At the DFT-PBEsol level, MgZnSc4Se8 (F-43m) (-0.5% biaxial strain in the (001) plane) shows an energy relative to the unstrained cell of 0.290 meV/atom and a mean in-plane stress, positive in tension of -0.336 GPa.
At the DFT-PBEsol level, FeBiO4 (I4_1/a) shows a transverse speed of sound in a polycrystal of 2.173 km/s and an elastic Debye temperature of 315.8 K.
According to DFT-r2SCAN, Sc5IrIn4 (P4/mmm) (+1% biaxial strain in the (001) plane, other dimensions held) has a reflectance at 589 nm of 51.58 %, a refractive index at 589 nm of 3.237, an extinction coefficient at 589 nm of 2.965, a refractive index at 193 nm of 0.814 and an extinction coefficient at 193 nm of 2.313.
At the DFT-HSE06 level, lead sulfide (I4/mmm) shows a median energy of the optical transitions of 3.363 eV.
According to MACE-MPA-0+D3(BJ) (machine-learned potential), ZnHgSSe (P3m1) (-1.5% biaxial strain in the (10-10) plane) has a volume of 24.0 Å³/atom.
At the vdW-DF2 level, VFe5S8 (Pm) (-1.6% biaxial strain in the (001) plane) shows a density of states within about 0.4 eV of the Fermi level of 0.740 states/eV per atom.
According to HISS, Sc4Sb2SiP (P-3m1) has a calculated band gap of 0.00 eV.
At the DFT (LDA) level, V4Se7S (P3m1) (no spin) shows a density of states within about 0.4 eV of the Fermi level of 0.683 states/eV per atom.
At the AM05 level, PdSn3Bi3 (I4mm) (remark: doubtful: it includes the strain energy of another functional's geometry) shows a formation energy of -0.08 eV/atom.
According to MACE-MPA-0 (machine-learned potential), Ti6PtAl2 (P-62m) has a shear modulus (Hill average) of 46.70 GPa, a Young's modulus (Hill average) of 125.5 GPa, an elastic constant C11 of 211.0 GPa, an elastic constant C12 of 115.4 GPa, an elastic constant C13 of 112.8 GPa and an elastic constant C33 of 139.5 GPa.
According to DFT-PBEsol, Cs2CuTe2 (C2/m) (on the lattice of Cs2PdTe2) has a mean distance to the nearest neighbour of 3.122 Å and a mean distance from the Cu site to its 4 nearest neighbours of 2.667 Å.
At the DFT-HSE06 level, Cd3Hg2ZnTe6 (P3m1) (+1.6% biaxial strain in the (0001) plane) shows a volume of 35.0 Å³/atom.